Simulation summary

[hybrid DFT (HSE06)] Th2S2SeH2, Bi-for-Se substitution (BiSe) in a sheet, 1 in every 4 substituted: conduction band minimum below the vacuum level = 6.50 eV
[PBEsol+SOC] Mn2HfWO8 (space group Cmmm), (010) surface, 3.5 Å film (remark: not the ground state): conduction band minimum below the vacuum level = 5.93 eV
[DFT (PBEsol)] α-cristobalite GeO2 (space group P41212), (101) surface, 12.3 Å film: conduction band minimum below the vacuum level = 5.32 eV
[DFT (r2SCAN)] LuHOSe (space group P21/m, no. 11), (100) face, 10.1 Å thin film: conduction band minimum below the vacuum level = 2.69 eV
[HSEsol] LiCaCoH6 (space group F-43m), (110) surface, 9.4 Å film: conduction band minimum below the vacuum level = 2.33 eV
[HISS+SOC] orthorhombic CsMnO4 (space group Pnma), (001) surface, 7.9 Å film: conduction band minimum below the vacuum level = 4.70 eV
[DFT-LDA] InAl2N3 (space group Cc), (010) surface, 4.9 Å film: conduction band minimum below the vacuum level = 4.32 eV
[DFT (PBEsol)] Cd3STe2 (space group P3m1, no. 156), (11-20) face, 6.6 Å thin film: conduction band minimum below the vacuum level = 3.92 eV